Relaxed structures from a DFT study of the reaction OH* + AcOH → OAc* + H2O (surface group's replacement) on hydroxylated bixbyite In2O3(111), with 3.4 bridging OH per nm²

They can include metastable forms and reference structures, such as a clean host or a free molecule. Learned potentials proposed many of the starting structures, and made any amorphous part.

A slab (C2H16In48O80), relaxed in r2SCAN+rVV10 with the first 49 atoms held:
146
Lattice="14.3236 0 0 -7.1618 12.4046 0 0 0 27.5" pbc="T T F"
H 4.276 0.312 6.001
H 11.913 3.546 6
H 5.291 8.563 6
H 0.086 6.326 6.257
H -1.729 9.163 6.256
H 1.632 9.319 6.257
O 4.125 0.157 6.938
O 12.12 3.493 6.937
O 5.232 8.755 6.94
O -0.043 6.332 7.211
O 1.694 9.202 7.21
O -1.659 9.272 7.21
O 3.449 5.996 7.621
O -3.697 6.417 7.621
O 0.241 12.394 7.621
O 8.838 3.029 7.812
O 5.363 3.233 7.812
O 7.277 6.14 7.812
O 10.528 0.131 7.859
O 2.008 3.218 7.858
O 8.942 9.053 7.859
In -1.904 5.331 8.169
In 3.492 8.091 8.17
In -1.595 11.385 8.169
In 3.666 1.933 8.328
In 7.031 1.986 8.265
In 10.812 2.209 8.328
In 9.084 5.096 8.264
In 5.364 5.319 8.264
In 7 8.26 8.328
In -0.003 8.269 8.389
In 1.7 5.216 8.525
In -3.497 8.32 8.525
In 1.79 11.269 8.525
In 0.347 2.245 8.673
In -5.394 10.978 8.673
In 5.04 11.583 8.672
O 1.87 0.644 8.817
O 12.826 1.298 8.816
O 6.782 10.46 8.818
O -0.257 4.351 9.133
O 3.517 10.007 9.134
O -3.268 10.448 9.133
O 5.279 0.783 9.196
O 11.002 4.181 9.196
O 5.197 7.437 9.195
O -1.653 7.294 9.305
O 1.667 7.327 9.305
O -0.021 10.185 9.306
O 7.324 2.244 10.327
O 5.463 4.939 10.322
O 8.726 5.203 10.335
O 10.552 1.839 10.535
O 3.478 2.346 10.521
O 7.45 8.217 10.527
O 1.938 4.884 10.686
O -3.908 8.276 10.688
O 1.957 11.641 10.7
O 0.301 2.028 10.842
O -5.561 11.142 10.846
O 5.249 11.649 10.85
In 12.552 1.353 11.138
In 2.057 0.872 11.169
In 5.402 1.298 11.193
In 10.505 4.046 11.207
In 5.568 7.075 11.206
In 6.884 10.192 11.167
In 0.006 4.148 11.311
In -3.583 10.331 11.311
In 3.56 10.317 11.327
In 7.166 4.128 11.366
In 3.82 4.225 11.446
In 8.763 1.19 11.481
In 1.789 6.934 11.462
In 8.904 6.985 11.463
In -2.057 7.392 11.454
In 0.272 10.477 11.469
O -0.289 6.257 11.779
O 1.885 9.019 11.81
O -1.611 9.53 11.77
O -1.925 3.391 11.938
O 5.197 9.049 11.939
O -3.266 12.386 11.946
O 6.866 0.069 12.101
O 10.846 5.925 12.134
O 3.768 6.406 12.097
O 5.605 3.041 12.375
O 8.894 3.294 12.38
O 6.997 6.027 12.376
O 1.651 0.985 13.314
O 12.706 0.958 13.272
O 7.19 10.49 13.313
O 3.332 4.066 13.45
O 9.115 0.788 13.522
O 0.279 3.954 13.49
O 9.028 7.476 13.465
O -3.888 10.192 13.482
O 3.573 10.659 13.513
O 1.5 6.965 13.822
O -1.86 7.623 13.804
O 0.347 10.262 13.776
In -0.342 6.041 13.961
In 2.079 9.066 14.046
In -1.772 9.688 13.953
In -1.664 3.069 14.097
In 5.377 9.421 14.107
In -3.699 12.343 14.108
In -7.142 12.399 14.238
In 7.212 0.047 14.255
In 10.945 0.202 14.331
In 3.524 6.038 14.301
In 10.659 6.344 14.327
In 5.227 3.171 14.445
In 1.901 2.937 14.469
In 8.967 2.95 14.454
In 7.287 6.289 14.451
In 8.758 9.289 14.467
O 3.865 8.083 14.66
O -1.998 5.055 14.777
O -1.831 11.614 14.784
O 7.048 2.128 14.89
O 8.966 5.039 14.888
O 5.487 5.222 14.898
O 3.68 1.839 15.041
O 10.909 2.248 14.996
O 6.932 8.301 15.044
O 0.028 1.946 15.399
O -5.484 11.407 15.408
O 5.447 11.506 15.353
O 2.209 4.767 15.71
O -4.096 8.121 15.694
O 1.592 12.065 15.967
H 1.735 11.042 16.14
O 1.941 9.607 16.224
H -0.126 1.942 16.35
H 5.207 11.238 16.257
H -5.43 11.516 16.364
H 2.457 4.687 16.636
H -4.21 7.987 16.639
H 8.64 0.088 16.823
C 3.003 9.377 16.967
H 2.466 7.294 17.067
O 3.843 10.243 17.203
H 4.126 7.683 17.616
C 3.089 8.013 17.596
H 2.733 8.093 18.627

A slab (C2H16In48O80), relaxed in r2SCAN+rVV10 with the first 49 atoms held:
146
Lattice="14.3236 0 0 -7.1618 12.4046 0 0 0 27.5" pbc="T T F"
H 4.276 0.312 6.001
H 11.913 3.546 6
H 5.291 8.563 6
H 0.086 6.326 6.257
H -1.729 9.163 6.256
H 1.632 9.319 6.257
O 4.125 0.157 6.938
O 12.12 3.493 6.937
O 5.232 8.755 6.94
O -0.043 6.332 7.211
O 1.694 9.202 7.21
O -1.659 9.272 7.21
O 3.449 5.996 7.621
O -3.697 6.417 7.621
O 0.241 12.394 7.621
O 8.838 3.029 7.812
O 5.363 3.233 7.812
O 7.277 6.14 7.812
O 10.528 0.131 7.859
O 2.008 3.218 7.858
O 8.942 9.053 7.859
In -1.904 5.331 8.169
In 3.492 8.091 8.17
In -1.595 11.385 8.169
In 3.666 1.933 8.328
In 7.031 1.986 8.265
In 10.812 2.209 8.328
In 9.084 5.096 8.264
In 5.364 5.319 8.264
In 7 8.26 8.328
In -0.003 8.269 8.389
In 1.7 5.216 8.525
In -3.497 8.32 8.525
In 1.79 11.269 8.525
In 0.347 2.245 8.673
In -5.394 10.978 8.673
In 5.04 11.583 8.672
O 1.87 0.644 8.817
O 12.826 1.298 8.816
O 6.782 10.46 8.818
O -0.257 4.351 9.133
O 3.517 10.007 9.134
O -3.268 10.448 9.133
O 5.279 0.783 9.196
O 11.002 4.181 9.196
O 5.197 7.437 9.195
O -1.653 7.294 9.305
O 1.667 7.327 9.305
O -0.021 10.185 9.306
O 7.315 2.243 10.328
O 5.447 4.946 10.325
O 8.719 5.211 10.327
O 10.55 1.843 10.528
O 3.477 2.341 10.524
O 7.45 8.216 10.524
O 1.941 4.882 10.688
O -3.907 8.277 10.69
O 1.96 11.645 10.692
O 0.287 2.019 10.85
O -5.56 11.138 10.847
O 5.262 11.648 10.851
In 2.056 0.871 11.168
In 5.419 1.279 11.209
In 12.533 1.344 11.171
In 10.5 4.05 11.204
In 5.562 7.068 11.205
In 6.887 10.183 11.168
In 0.002 4.139 11.309
In -3.582 10.33 11.313
In 3.573 10.329 11.308
In 7.157 4.134 11.361
In 8.759 1.196 11.466
In 3.817 4.215 11.459
In 1.786 6.927 11.456
In 8.902 6.986 11.463
In -2.058 7.391 11.455
In 0.266 10.487 11.459
O -0.294 6.248 11.775
O 1.89 9.024 11.774
O -1.607 9.53 11.774
O -1.935 3.384 11.949
O 5.194 9.035 11.942
O -3.263 12.382 11.947
O 6.887 0.052 12.142
O 10.843 5.928 12.133
O 3.763 6.422 12.13
O 5.594 3.043 12.369
O 8.885 3.331 12.371
O 6.996 6.031 12.373
O 1.642 0.972 13.309
O 12.631 0.951 13.334
O 7.175 10.485 13.312
O 9.146 0.876 13.478
O 0.27 3.945 13.486
O 3.323 4.071 13.46
O 9.023 7.482 13.465
O -3.887 10.196 13.489
O 3.608 10.656 13.476
O 1.489 6.981 13.804
O -1.864 7.618 13.805
O 0.364 10.201 13.796
In -0.345 6.034 13.956
In 2.106 9.092 13.961
In -1.772 9.683 13.956
In -1.675 3.061 14.1
In 5.36 9.405 14.105
In -3.674 12.337 14.11
In 7.156 12.4 14.216
In 3.497 6.051 14.327
In 10.652 6.344 14.327
In 0.175 12.398 14.347
In 8.922 2.954 14.44
In 5.224 3.162 14.445
In 7.281 6.283 14.449
In 10.825 0.148 14.465
In 1.896 2.928 14.461
In 8.749 9.293 14.467
O -2.002 5.05 14.777
O 3.783 8.14 14.767
O -1.786 11.606 14.77
O 7.032 2.109 14.866
O 8.959 5.04 14.884
O 5.467 5.232 14.881
O 3.671 1.831 15.033
O 6.91 8.296 15.034
O 10.902 2.296 15.078
O 0.042 1.942 15.409
O -5.506 11.402 15.405
O 5.451 11.459 15.404
O 2.176 4.78 15.693
O -4.112 8.119 15.694
O 1.936 11.856 15.676
H -0.038 1.956 16.369
H 5.49 11.317 16.357
H -5.428 11.513 16.359
H 10.483 2.306 16.572
H 2.355 4.754 16.637
H -4.206 7.992 16.642
H 1.877 12.017 16.628
H 12.39 1.231 17.117
O 9.894 2.029 17.361
C 10.486 1.087 18.09
C 11.996 1.172 18.135
H 12.288 2.091 18.648
O 9.853 0.24 18.678
H 12.407 0.314 18.661

A slab (C2H16In48O80), relaxed in r2SCAN+rVV10 with the first 49 atoms held:
146
Lattice="14.3236 0 0 -7.1618 12.4046 0 0 0 27.5" pbc="T T F"
H 4.276 0.312 6.001
H 11.913 3.546 6
H 5.291 8.563 6
H 0.086 6.326 6.257
H -1.729 9.163 6.256
H 1.632 9.319 6.257
O 4.125 0.157 6.938
O 12.12 3.493 6.937
O 5.232 8.755 6.94
O -0.043 6.332 7.211
O 1.694 9.202 7.21
O -1.659 9.272 7.21
O 3.449 5.996 7.621
O -3.697 6.417 7.621
O 0.241 12.394 7.621
O 8.838 3.029 7.812
O 5.363 3.233 7.812
O 7.277 6.14 7.812
O 10.528 0.131 7.859
O 2.008 3.218 7.858
O 8.942 9.053 7.859
In -1.904 5.331 8.169
In 3.492 8.091 8.17
In -1.595 11.385 8.169
In 3.666 1.933 8.328
In 7.031 1.986 8.265
In 10.812 2.209 8.328
In 9.084 5.096 8.264
In 5.364 5.319 8.264
In 7 8.26 8.328
In -0.003 8.269 8.389
In 1.7 5.216 8.525
In -3.497 8.32 8.525
In 1.79 11.269 8.525
In 0.347 2.245 8.673
In -5.394 10.978 8.673
In 5.04 11.583 8.672
O 1.87 0.644 8.817
O 12.826 1.298 8.816
O 6.782 10.46 8.818
O -0.257 4.351 9.133
O 3.517 10.007 9.134
O -3.268 10.448 9.133
O 5.279 0.783 9.196
O 11.002 4.181 9.196
O 5.197 7.437 9.195
O -1.653 7.294 9.305
O 1.667 7.327 9.305
O -0.021 10.185 9.306
O 7.317 2.242 10.328
O 5.451 4.946 10.327
O 8.72 5.213 10.329
O 10.553 1.844 10.527
O 3.485 2.343 10.519
O 7.446 8.215 10.525
O 1.938 4.881 10.69
O -3.909 8.278 10.688
O 1.958 11.642 10.692
O 0.291 2.025 10.846
O -5.559 11.138 10.845
O 5.261 11.648 10.848
In 2.061 0.873 11.155
In 5.42 1.278 11.205
In 12.537 1.348 11.172
In 10.506 4.05 11.209
In 5.56 7.072 11.207
In 6.885 10.183 11.168
In -0.001 4.138 11.318
In -3.582 10.329 11.311
In 3.573 10.336 11.316
In 7.164 4.134 11.363
In 8.763 1.197 11.465
In 3.819 4.216 11.452
In 1.784 6.924 11.455
In 8.9 6.989 11.467
In -2.062 7.394 11.454
In 0.266 10.485 11.456
O -0.294 6.255 11.774
O 1.887 9.021 11.782
O -1.604 9.53 11.776
O 5.189 9.037 11.947
O -3.259 12.378 11.94
O -1.931 3.39 11.957
O 6.877 0.043 12.137
O 10.838 5.934 12.134
O 3.759 6.421 12.131
O 5.606 3.038 12.369
O 8.888 3.328 12.377
O 6.99 6.032 12.378
O 12.65 0.946 13.312
O 1.666 0.994 13.283
O 7.182 10.48 13.305
O 9.132 0.845 13.467
O 0.266 3.96 13.506
O 3.33 4.06 13.451
O 9.017 7.492 13.469
O -3.88 10.191 13.486
O 3.603 10.662 13.493
O 1.485 6.963 13.83
O -1.874 7.627 13.805
O 0.365 10.2 13.815
In -0.369 6.04 13.95
In 2.108 9.082 13.96
In -1.772 9.692 13.957
In -1.691 3.052 14.13
In 5.361 9.417 14.113
In -3.687 12.333 14.096
In 0.013 0.005 14.193
In 7.332 -0.001 14.328
In 3.494 6.043 14.326
In 10.641 6.348 14.33
In 8.961 2.95 14.45
In 5.24 3.164 14.434
In 10.84 0.175 14.467
In 1.896 2.925 14.453
In 7.278 6.291 14.451
In 8.748 9.306 14.478
O -2.018 5.057 14.778
O 3.787 8.134 14.766
O -1.791 11.618 14.789
O 7.049 2.114 14.902
O 8.95 5.048 14.891
O 5.465 5.23 14.895
O 3.689 1.829 15.047
O 10.888 2.266 15.044
O 6.908 8.302 15.045
O 0.052 1.936 15.382
O -5.489 11.429 15.371
O 5.47 11.461 15.392
O -4.113 8.13 15.704
O 1.927 11.903 15.704
O 2.276 4.724 15.777
H 0.097 1.785 16.335
H 5.554 11.355 16.346
H -5.472 11.718 16.298
H 2.831 4.53 16.541
H -4.247 7.986 16.645
H 1.869 12.1 16.643
H 4.531 0.828 17.038
O 1.639 0.822 17.564
C 2.695 1.343 17.88
C 4.006 0.652 17.983
H 1.886 3.031 18.03
H -3.306 11.987 18.106
O 2.768 2.653 18.167
H 4.605 1.062 18.794

A slab (C2H16In48O80), relaxed in r2SCAN+rVV10 with the first 49 atoms held:
146
Lattice="14.3236 0 0 -7.1618 12.4046 0 0 0 27.5" pbc="T T F"
H 4.276 0.312 6.001
H 11.913 3.546 6
H 5.291 8.563 6
H 0.086 6.326 6.257
H -1.729 9.163 6.256
H 1.632 9.319 6.257
O 4.125 0.157 6.938
O 12.12 3.493 6.937
O 5.232 8.755 6.94
O -0.043 6.332 7.211
O 1.694 9.202 7.21
O -1.659 9.272 7.21
O 3.449 5.996 7.622
O -3.696 6.416 7.621
O 0.241 12.394 7.621
O 8.838 3.029 7.812
O 5.363 3.233 7.812
O 7.277 6.14 7.812
O 10.528 0.13 7.859
O 2.008 3.218 7.858
O 8.942 9.052 7.859
In -1.904 5.331 8.169
In 3.492 8.091 8.17
In -1.595 11.385 8.169
In 3.666 1.933 8.328
In 7.031 1.986 8.265
In 10.812 2.209 8.328
In 9.084 5.096 8.264
In 5.364 5.319 8.264
In 7 8.26 8.328
In -0.003 8.269 8.389
In 1.7 5.216 8.525
In -3.497 8.32 8.525
In 1.79 11.269 8.525
In 0.347 2.245 8.673
In -5.394 10.978 8.673
In 5.04 11.583 8.672
O 1.87 0.644 8.817
O 12.826 1.298 8.816
O 6.782 10.46 8.818
O -0.257 4.351 9.133
O 3.517 10.007 9.134
O -3.268 10.448 9.133
O 5.279 0.783 9.196
O 11.002 4.181 9.196
O 5.198 7.437 9.195
O -1.653 7.294 9.305
O 1.667 7.327 9.305
O -0.021 10.185 9.306
O 7.329 2.237 10.33
O 5.465 4.939 10.321
O 8.726 5.193 10.337
O 10.55 1.835 10.543
O 3.478 2.349 10.519
O 7.452 8.214 10.527
O 1.94 4.888 10.685
O -3.91 8.271 10.686
O 1.956 11.642 10.706
O 0.305 2.032 10.839
O -5.563 11.143 10.844
O 5.249 11.649 10.849
In 12.558 1.356 11.128
In 2.059 0.873 11.164
In 5.402 1.3 11.192
In 10.502 4.038 11.208
In 5.572 7.073 11.205
In 6.884 10.19 11.166
In 0.009 4.153 11.308
In -3.586 10.33 11.308
In 3.56 10.314 11.324
In 7.167 4.121 11.366
In 3.821 4.228 11.447
In 8.763 1.182 11.506
In 1.791 6.939 11.463
In 8.904 6.979 11.463
In -2.06 7.39 11.454
In 0.269 10.476 11.473
O -0.288 6.26 11.777
O 1.887 9.022 11.81
O -1.615 9.53 11.764
O -1.921 3.394 11.933
O 5.2 9.047 11.938
O -3.265 12.385 11.943
O 6.865 0.075 12.108
O 10.843 5.919 12.133
O 3.77 6.41 12.1
O 5.599 3.043 12.372
O 8.894 3.274 12.389
O 7 6.021 12.375
O 1.655 0.99 13.308
O 12.729 0.964 13.256
O 7.192 10.488 13.311
O 0.284 3.96 13.486
O 3.331 4.075 13.451
O 9.028 7.468 13.467
O -3.897 10.189 13.472
O 3.581 10.665 13.508
O 9.108 0.761 13.572
O 1.5 6.976 13.818
O -1.865 7.621 13.796
O 0.331 10.259 13.764
In -1.783 9.684 13.947
In -0.338 6.049 13.96
In -1.654 3.079 14.09
In 2.071 9.081 14.051
In 5.378 9.421 14.105
In -3.707 12.344 14.103
In -7.129 12.399 14.234
In 7.177 0.05 14.264
In 10.983 0.212 14.296
In 3.522 6.05 14.302
In 10.659 6.338 14.327
In 5.219 3.183 14.443
In 7.289 6.285 14.45
In 1.902 2.944 14.469
In 8.964 2.938 14.467
In 8.758 9.284 14.463
O 3.858 8.096 14.667
O -1.991 5.06 14.78
O -1.857 11.604 14.789
O 7.031 2.141 14.883
O 8.967 5.031 14.889
O 5.483 5.233 14.897
O 3.677 1.844 15.039
O 10.922 2.252 14.973
O 6.931 8.3 15.042
O 5.462 11.514 15.342
O 0.034 1.948 15.394
O -5.478 11.408 15.405
O 2.203 4.779 15.705
O -4.092 8.122 15.689
O 1.275 12.063 16.095
O 1.892 9.612 16.217
H 1.52 11.07 16.209
H 5.203 11.263 16.246
H -0.121 1.944 16.345
H -5.422 11.523 16.36
H 2.43 4.711 16.637
H -4.195 7.995 16.636
H 0.961 12.401 16.939
C 2.969 9.441 16.952
H 2.479 7.353 17.15
O 3.786 10.34 17.147
H 4.154 7.793 17.605
C 3.111 8.102 17.624
H 2.805 8.211 18.668

A slab (C2H14In48O79), relaxed in r2SCAN+rVV10 with the first 49 atoms held:
143
Lattice="14.3236 0 0 -7.1618 12.4046 0 0 0 27.5" pbc="T T F"
H 4.276 0.312 6.001
H 11.913 3.546 6
H 5.291 8.563 6
H 0.086 6.326 6.257
H -1.729 9.163 6.256
H 1.632 9.319 6.257
O 4.125 0.157 6.938
O 12.12 3.493 6.937
O 5.232 8.755 6.94
O -0.043 6.332 7.211
O 1.694 9.202 7.21
O -1.659 9.272 7.21
O 3.449 5.996 7.621
O -3.697 6.417 7.621
O 0.241 12.394 7.621
O 8.838 3.029 7.812
O 5.363 3.233 7.812
O 7.277 6.14 7.812
O 10.528 0.131 7.859
O 2.008 3.218 7.858
O 8.942 9.053 7.859
In -1.904 5.331 8.169
In 3.492 8.091 8.17
In -1.595 11.385 8.169
In 3.666 1.933 8.328
In 7.031 1.986 8.265
In 10.812 2.209 8.328
In 9.084 5.096 8.264
In 5.364 5.319 8.264
In 7 8.26 8.328
In -0.003 8.269 8.389
In 1.7 5.216 8.525
In -3.497 8.32 8.525
In 1.79 11.269 8.525
In 0.347 2.245 8.673
In -5.394 10.978 8.673
In 5.04 11.583 8.672
O 1.87 0.644 8.817
O 12.826 1.298 8.816
O 6.782 10.46 8.818
O -0.257 4.351 9.133
O 3.517 10.007 9.134
O -3.268 10.448 9.133
O 5.279 0.783 9.196
O 11.002 4.181 9.196
O 5.197 7.437 9.195
O -1.653 7.294 9.305
O 1.667 7.327 9.305
O -0.021 10.185 9.306
O 7.329 2.221 10.34
O 5.455 4.945 10.324
O 8.721 5.188 10.335
O 3.478 2.351 10.516
O 7.451 8.208 10.524
O 10.542 1.83 10.551
O 1.943 4.886 10.685
O -3.907 8.27 10.686
O 1.954 11.651 10.71
O 0.296 2.026 10.84
O -5.56 11.14 10.838
O 5.262 11.648 10.845
In 2.06 0.874 11.152
In 5.411 1.291 11.199
In 12.545 1.35 11.151
In 10.497 4.031 11.209
In 5.57 7.069 11.206
In 6.889 10.181 11.164
In 0.004 4.145 11.306
In -3.584 10.329 11.306
In 3.575 10.336 11.313
In 7.161 4.114 11.366
In 1.786 6.929 11.448
In 8.763 1.181 11.547
In 3.819 4.224 11.455
In 8.904 6.974 11.46
In -2.062 7.388 11.454
In 0.263 10.494 11.465
O -0.291 6.256 11.769
O 1.883 9.03 11.767
O -1.602 9.534 11.772
O -1.925 3.393 11.932
O 5.194 9.038 11.949
O -3.266 12.385 11.933
O 6.866 0.061 12.146
O 10.839 5.916 12.131
O 3.764 6.434 12.124
O 5.582 3.049 12.366
O 8.889 3.276 12.394
O 6.998 6.015 12.373
O 1.652 0.997 13.291
O 12.688 0.953 13.287
O 7.204 10.479 13.289
O 0.274 3.961 13.481
O 3.318 4.095 13.458
O 9.021 7.47 13.461
O -3.899 10.183 13.458
O 3.599 10.673 13.486
O 9.086 0.764 13.622
O 1.491 6.988 13.796
O -1.869 7.622 13.788
O 0.362 10.221 13.837
In 2.1 9.089 13.933
In -0.343 6.046 13.951
In -1.789 9.682 13.952
In -1.671 3.082 14.091
In 5.367 9.424 14.114
In -3.709 12.349 14.092
In -7.13 12.4 14.197
In 7.184 0.055 14.337
In 3.496 6.075 14.323
In 10.653 6.342 14.326
In 10.941 0.203 14.416
In 5.204 3.203 14.441
In 7.282 6.288 14.446
In 8.75 9.29 14.446
In 1.893 2.948 14.464
In 8.953 2.957 14.479
O -1.992 5.073 14.782
O 3.776 8.16 14.773
O -1.864 11.599 14.759
O 7.012 2.181 14.862
O 8.957 5.051 14.897
O 5.456 5.266 14.89
O 3.665 1.851 15.027
O 10.91 2.305 14.97
O 6.915 8.3 15.031
O 5.564 11.426 15.335
O 0.035 1.949 15.389
O -5.466 11.415 15.383
O 2.171 4.8 15.695
O -4.097 8.138 15.681
H -0.106 1.957 16.342
H 5.43 11.377 16.288
H -5.394 11.542 16.335
O 0.804 12 16.337
O 3.055 11.918 16.366
H 2.354 4.765 16.638
H -4.21 8.009 16.627
C 1.91 11.843 16.907
C 1.896 11.532 18.383
H 2.556 10.689 18.589
H 0.888 11.325 18.729
H 2.295 12.395 18.92

A slab (C2H14In48O79), relaxed in r2SCAN+rVV10 with the first 49 atoms held:
143
Lattice="14.3236 0 0 -7.1618 12.4046 0 0 0 27.5" pbc="T T F"
H 4.276 0.312 6.001
H 11.913 3.546 6
H 5.291 8.563 6
H 0.086 6.326 6.257
H -1.729 9.163 6.256
H 1.632 9.319 6.257
O 4.125 0.157 6.938
O 12.12 3.493 6.937
O 5.232 8.755 6.94
O -0.043 6.332 7.211
O 1.694 9.202 7.21
O -1.659 9.272 7.21
O 3.449 5.996 7.621
O -3.697 6.417 7.621
O 0.241 12.394 7.621
O 8.838 3.029 7.812
O 5.363 3.233 7.812
O 7.277 6.14 7.812
O 10.528 0.131 7.859
O 2.008 3.218 7.858
O 8.942 9.053 7.859
In -1.904 5.331 8.169
In 3.492 8.091 8.17
In -1.595 11.385 8.169
In 3.666 1.933 8.328
In 7.031 1.986 8.265
In 10.812 2.209 8.328
In 9.084 5.096 8.264
In 5.364 5.319 8.264
In 7 8.26 8.328
In -0.003 8.269 8.389
In 1.7 5.216 8.525
In -3.497 8.32 8.525
In 1.79 11.269 8.525
In 0.347 2.245 8.673
In -5.394 10.978 8.673
In 5.04 11.583 8.672
O 1.87 0.644 8.817
O 12.826 1.298 8.816
O 6.782 10.46 8.818
O -0.257 4.351 9.133
O 3.517 10.007 9.134
O -3.268 10.448 9.133
O 5.279 0.783 9.196
O 11.002 4.181 9.196
O 5.197 7.437 9.195
O -1.653 7.294 9.305
O 1.667 7.327 9.305
O -0.021 10.185 9.306
O 7.326 2.245 10.33
O 5.458 4.937 10.325
O 8.726 5.189 10.339
O 10.547 1.834 10.545
O 3.471 2.356 10.52
O 7.458 8.206 10.519
O 1.936 4.896 10.689
O -3.906 8.272 10.689
O 1.961 11.647 10.707
O 0.297 2.028 10.842
O -5.558 11.139 10.843
O 5.262 11.646 10.845
In 2.053 0.873 11.159
In 5.384 1.319 11.18
In 12.548 1.345 11.153
In 10.499 4.033 11.209
In 5.571 7.065 11.203
In 6.89 10.18 11.159
In 0.004 4.152 11.309
In -3.579 10.332 11.306
In 3.574 10.322 11.327
In 7.164 4.121 11.371
In 8.764 1.185 11.506
In 3.811 4.237 11.457
In 1.789 6.952 11.473
In 8.908 6.977 11.462
In -2.058 7.386 11.456
In 0.277 10.47 11.458
O -0.286 6.261 11.783
O 1.894 9.037 11.822
O -1.609 9.529 11.764
O -1.926 3.387 11.933
O 5.209 9.034 11.929
O -3.269 12.391 11.947
O 6.846 0.074 12.054
O 10.845 5.914 12.132
O 3.766 6.415 12.11
O 5.593 3.046 12.382
O 8.89 3.265 12.395
O 7.001 6.02 12.377
O 12.676 0.944 13.291
O 1.64 0.987 13.3
O 7.205 10.472 13.299
O 0.271 3.958 13.484
O 3.318 4.083 13.461
O 9.034 7.464 13.465
O -3.884 10.189 13.474
O 3.637 10.668 13.489
O 9.056 0.746 13.594
O 1.49 7.021 13.83
O -1.863 7.623 13.799
O 0.332 10.304 13.756
In -1.774 9.684 13.944
In -0.329 6.05 13.968
In -1.678 3.07 14.089
In 2.106 9.14 14.074
In 5.391 9.395 14.096
In -3.723 12.343 14.101
In 7.12 0.075 14.17
In -7.149 12.393 14.204
In 3.504 6.068 14.318
In 10.661 6.333 14.327
In 10.913 0.173 14.422
In 1.884 2.943 14.467
In 8.948 2.933 14.478
In 5.195 3.189 14.45
In 7.286 6.28 14.453
In 8.766 9.28 14.459
O 3.856 8.105 14.698
O -1.99 5.062 14.78
O -1.854 11.611 14.794
O 7.007 2.119 14.884
O 8.958 5.028 14.891
O 5.475 5.234 14.896
O 3.658 1.839 15.036
O 10.898 2.266 14.967
O 6.944 8.293 15.048
O 0.03 1.944 15.394
O -5.475 11.409 15.394
O 5.53 11.454 15.38
O 2.176 4.789 15.688
O -4.089 8.119 15.693
O 1.867 9.819 16.161
O 2.592 11.956 16.203
H -0.111 1.958 16.347
H 5.541 11.369 16.339
H -5.393 11.535 16.346
H 2.303 4.794 16.64
H -4.215 7.979 16.636
C 2.033 10.936 16.712
H 0.589 11.735 18.042
C 1.484 11.111 18.106
H 1.221 10.154 18.547
H 2.2 11.646 18.727

A slab (C2H14In48O79), relaxed in r2SCAN+rVV10 with the first 49 atoms held:
143
Lattice="14.3236 0 0 -7.1618 12.4046 0 0 0 27.5" pbc="T T F"
H 4.276 0.312 6.001
H 11.913 3.546 6
H 5.291 8.563 6
H 0.086 6.326 6.257
H -1.729 9.163 6.256
H 1.632 9.319 6.257
O 4.125 0.157 6.938
O 12.12 3.493 6.937
O 5.232 8.755 6.94
O -0.043 6.332 7.211
O 1.694 9.202 7.21
O -1.659 9.272 7.21
O 3.449 5.996 7.622
O -3.696 6.416 7.621
O 0.241 12.394 7.621
O 8.838 3.029 7.812
O 5.363 3.233 7.812
O 7.277 6.14 7.812
O 10.528 0.13 7.859
O 2.008 3.218 7.858
O 8.942 9.052 7.859
In -1.904 5.331 8.169
In 3.492 8.091 8.17
In -1.595 11.385 8.169
In 3.666 1.933 8.328
In 7.031 1.986 8.265
In 10.812 2.209 8.328
In 9.084 5.096 8.264
In 5.364 5.319 8.264
In 7 8.26 8.328
In -0.003 8.269 8.389
In 1.7 5.216 8.525
In -3.497 8.32 8.525
In 1.79 11.269 8.525
In 0.347 2.245 8.673
In -5.394 10.978 8.673
In 5.04 11.583 8.672
O 1.87 0.644 8.817
O 12.826 1.298 8.816
O 6.782 10.46 8.818
O -0.257 4.351 9.133
O 3.517 10.007 9.134
O -3.268 10.448 9.133
O 5.279 0.783 9.196
O 11.002 4.181 9.196
O 5.198 7.437 9.195
O -1.653 7.294 9.305
O 1.667 7.327 9.305
O -0.021 10.185 9.306
O 7.329 2.221 10.34
O 5.455 4.945 10.325
O 8.721 5.188 10.335
O 3.478 2.351 10.516
O 7.451 8.208 10.524
O 10.542 1.83 10.552
O 1.943 4.886 10.685
O -3.907 8.27 10.686
O 1.954 11.651 10.71
O 0.296 2.027 10.84
O -5.56 11.14 10.838
O 5.262 11.648 10.845
In 2.06 0.874 11.152
In 5.411 1.291 11.199
In 12.546 1.35 11.151
In 10.497 4.032 11.209
In 5.569 7.069 11.206
In 6.889 10.181 11.164
In 0.005 4.146 11.306
In -3.584 10.329 11.306
In 3.575 10.336 11.313
In 7.161 4.114 11.365
In 1.786 6.929 11.448
In 8.763 1.181 11.547
In 3.819 4.224 11.456
In 8.904 6.974 11.46
In -2.062 7.388 11.454
In 0.263 10.494 11.465
O -0.291 6.256 11.769
O 1.884 9.03 11.767
O -1.603 9.534 11.771
O -1.924 3.393 11.932
O 5.194 9.039 11.949
O -3.266 12.385 11.933
O 6.867 0.062 12.146
O 10.839 5.916 12.131
O 3.764 6.434 12.124
O 5.582 3.048 12.366
O 8.889 3.276 12.394
O 6.998 6.015 12.372
O 1.653 0.996 13.291
O 12.689 0.953 13.287
O 7.204 10.479 13.289
O 0.274 3.962 13.481
O 3.318 4.094 13.458
O 9.021 7.47 13.461
O -3.899 10.184 13.458
O 3.599 10.674 13.487
O 9.086 0.764 13.622
O 1.491 6.988 13.795
O -1.869 7.622 13.788
O 0.362 10.221 13.835
In 2.1 9.089 13.933
In -0.343 6.047 13.951
In -1.789 9.682 13.951
In -1.671 3.083 14.091
In 5.366 9.424 14.115
In -3.709 12.349 14.091
In -7.13 12.4 14.198
In 7.185 0.055 14.336
In 3.496 6.074 14.324
In 10.653 6.342 14.326
In 10.941 0.204 14.416
In 5.204 3.202 14.441
In 7.282 6.288 14.446
In 8.75 9.291 14.445
In 1.893 2.947 14.464
In 8.952 2.957 14.479
O -1.992 5.074 14.783
O 3.776 8.16 14.773
O -1.864 11.599 14.758
O 7.013 2.181 14.863
O 8.957 5.051 14.897
O 5.456 5.266 14.89
O 3.665 1.85 15.027
O 10.91 2.306 14.969
O 6.915 8.3 15.03
O 5.565 11.427 15.335
O 0.038 1.949 15.39
O -5.466 11.415 15.383
O 2.173 4.801 15.695
O -4.098 8.137 15.681
H -0.102 1.957 16.342
H 5.434 11.378 16.288
H -5.394 11.541 16.335
O 0.805 11.994 16.335
O 3.057 11.925 16.369
H 2.357 4.767 16.638
H -4.206 8.009 16.628
C 1.911 11.839 16.906
C 1.898 11.512 18.379
H 2.487 10.611 18.555
H 0.883 11.379 18.74
H 2.381 12.325 18.922
